First-principles data

Compound, Space group, System, Method, Remark, Result
Al2 Cu1, #140, "point defect Mn_{Cu}, theta-phase crystal structure, 96 atomic sites per supercell", r2SCAN, the functionals find different magnetic states, "Mn site moment, m(Mn) 2.79 Bohr magnetons"
Ti3SiC2, P63/mmc, Mn migration by the interstitial mechanism, PBEsol on r2SCAN geometries, -, magnetic moment of Mn at the transition state 2.36 Bohr magnetons
Ru1 Si1, #221, "one extra Mn atom, in a Si site, the original Si pushed off it", r2SCAN, -, "Mn site moment, m(Mn) 3.78 Bohr magnetons; relaxation volume ΔV_rel 26.0 Å³; d_min(Mn-Ru) 2.62 Å; d_min(Mn-Si) 2.65 Å"
Os, #194, point defect Mn_{Os}, optB86b-vdW on r2SCAN geometries, -, "Mn site moment, m(Mn) 0 Bohr magnetons"
Ru, #194, "foreign Mn atom on the (0001) crystal face, Mn adatom bound to the close-packed B-type step ({111}-like microfacet), one atom per 8.1 Å of step, unreconstructed stepped (01-19) surface, alternating A- and B-type steps, average terrace width 10.5 Å", RPBE on rescaled PBEsol geometries, -, "Mn site moment, m(Mn) 3.7 Bohr magnetons"
ZrC, Fm-3m, "Mn migration by the vacancy mechanism, on Zr's site, paired with a vacancy of Zr", PBEsol on r2SCAN geometries, -, magnetic moment of Mn at the transition state 1.44 Bohr magnetons
C1 Mo2, #60, point defect Mn_{i}, optB86b-vdW on r2SCAN geometries, -, "Mn site moment, m(Mn) 0.4 Bohr magnetons"
GaP, F-43m, "Mn on Ga's site at the coherent twin boundary on (111), a rotation twin, charge -1", r2SCAN (VASP), -, magnetic moment of Mn at the site nearest the fault plane 4.14 Bohr magnetons; local magnetic moment on Mn in the bulk-like region away from the fault 4.14 Bohr magnetons
Mo, #229, "pair of substitutional manganese (replacing molybdenum) and interstitial oxygen atoms, 3.24 Å pair in a 108-site cell, 2 host atoms common to both first shells, O–Mo coordination number 4", r2SCAN, "the functionals find different magnetic states; this functional magnetizes the host in some of these cells, perhaps spuriously", "Mn site moment, m(Mn) 3.50 Bohr magnetons; O site moment, m(O) 0.00 Bohr magnetons"
N6 Ta5, #193, "point defect Mn_{Ta}, energetically preferred site among the inequivalent ones", PBEsol on r2SCAN geometries, a structure wasn't relaxed in its final electronic state, "Mn site moment, m(Mn) 3.68 Bohr magnetons"